{"compound": "Cs2NiO2", "space_group": "I4/mmm", "method": "PBEsol+SOC", "max. atomic spin moment ms [Bohr magnetons]": 1.191, "maximum magnitude of the site-projected orbital moment [Bohr magnetons]": 0.013}
{"compound": "Fr2MoAuI6", "space_group": "Fm-3m", "method": "PBEsol+SOC", "max. atomic spin moment ms [Bohr magnetons]": 2.411, "maximum magnitude of the site-projected orbital moment [Bohr magnetons]": 0.027}
{"compound": "Sr2YFeO6", "space_group": "Fm-3m", "method": "LAK", "remark": "not the ground state", "max. atomic spin moment ms [Bohr magnetons]": 2.748}
{"compound": "Li3UO4", "space_group": "I4/mmm", "method": "PBEsol", "max. atomic spin moment ms [Bohr magnetons]": 0.782}
{"compound": "SrMoF6", "space_group": "P312", "system": "+1.6% (11-20) biaxial strain", "method": "PBEsol", "max. atomic spin moment ms [Bohr magnetons]": 1.232, "strain energy [meV atom⁻¹]": 0.815, "average in-plane stress (σxx + σyy)/2 (tensile > 0) [GPa]": 0.537}
{"compound": "La2Mn2O3Te2", "space_group": "I4/mmm", "system": "-1.6% biaxial strain in the (100) plane", "method": "TPSS", "max. atomic spin moment ms [Bohr magnetons]": 4.132}
{"compound": "Sr2RuZnO6", "space_group": "C2/m", "method": "HSE06", "max. atomic spin moment ms [Bohr magnetons]": 1.166}
{"compound": "SrRuO4F", "space_group": "C2/m", "system": "lattice parameters set to CaRuO4F values", "method": "HISS", "max. atomic spin moment ms [Bohr magnetons]": 0.457}
{"compound": "Sr2LaFeO6", "space_group": "Fm-3m", "method": "r2SCAN+SOC", "remark": "not the ground state", "max. atomic spin moment ms [Bohr magnetons]": 2.641, "maximum magnitude of the site-projected orbital moment [Bohr magnetons]": 0.004}
{"compound": "VOBr", "space_group": "Pmmn", "method": "HISS", "max. atomic spin moment ms [Bohr magnetons]": 1.663}
{"compound": "AgCuF6", "space_group": "R-3", "system": "(11-20) plane strained biaxially by +2.4%, remaining dimensions unchanged", "method": "r2SCAN+D4", "max. atomic spin moment ms [Bohr magnetons]": 1.058, "strain energy [meV atom⁻¹]": 4.856, "average in-plane stress (σxx + σyy)/2 (tensile > 0) [GPa]": 2.576}
{"compound": "Ba2NiN2", "space_group": "Fmmm", "method": "PBE0", "max. atomic spin moment ms [Bohr magnetons]": 1.276}
{"compound": "GdCuO2", "space_group": "P6_3/mmc", "method": "LDA+U", "max. atomic spin moment ms [Bohr magnetons]": 6.853}
{"compound": "TiVMo2O6", "space_group": "R3", "system": "+1.2% (0001) biaxial strain", "method": "HSE06", "remark": "doubtful", "max. atomic spin moment ms [Bohr magnetons]": 2.278}
{"compound": "GdScO3", "space_group": "Pnma", "system": "+3% uniaxial strain along [100]", "method": "LDA+U", "max. atomic spin moment ms [Bohr magnetons]": 6.863}
{"compound": "K2FeGeTe4", "space_group": "I-42m", "system": "+0.5% axial strain in the [001] direction", "method": "HSE06", "max. atomic spin moment ms [Bohr magnetons]": 3.587, "strain energy [meV atom⁻¹]": -0.437, "stress along the uniaxial loading direction (positive for tension) [GPa]": 0.409}
{"compound": "VO2At", "space_group": "Cmcm", "method": "HISS", "max. atomic spin moment ms [Bohr magnetons]": 0.860}
{"compound": "orthorhombic CuGeO3", "space_group": "Pmma", "method": "rVV10", "remark": "not the ground state", "max. atomic spin moment ms [Bohr magnetons]": 0.640}
{"compound": "VPb2Br6", "space_group": "C2/m", "system": "lattice parameters set to VPb2I6 values", "method": "HSE12s", "max. atomic spin moment ms [Bohr magnetons]": 2.752}
{"compound": "CuAgCoBr4", "space_group": "I-4", "system": "+1.5% axial strain in the [110] direction", "method": "PBEsol", "max. atomic spin moment ms [Bohr magnetons]": 2.282, "strain energy [meV atom⁻¹]": 0.317, "stress along the uniaxial loading direction (positive for tension) [GPa]": 0.259}
{"compound": "NdHI2", "space_group": "P6_3/mmc", "system": "+0.75% [11-20]/[0001] shear strain", "method": "r2SCAN+SOC", "remark": "doubtful: the cells may be in different spin or electronic states, so their differences needn't come from the stated change", "max. atomic spin moment ms [Bohr magnetons]": 2.688, "maximum magnitude of the site-projected orbital moment [Bohr magnetons]": 0.595}
{"compound": "MoTeS4", "space_group": "P2/m", "system": "+3% biaxial strain in the (100) plane", "method": "HSEsol", "max. atomic spin moment ms [Bohr magnetons]": 1.877}
{"compound": "Na2MoF5", "space_group": "P4/mmm", "method": "DSH", "remark": "not the ground state", "max. atomic spin moment ms [Bohr magnetons]": 2.652}
{"compound": "Rb4IrO4", "space_group": "C2/m", "method": "PBEsol+SOC", "max. atomic spin moment ms [Bohr magnetons]": 1.357, "maximum magnitude of the site-projected orbital moment [Bohr magnetons]": 0.124}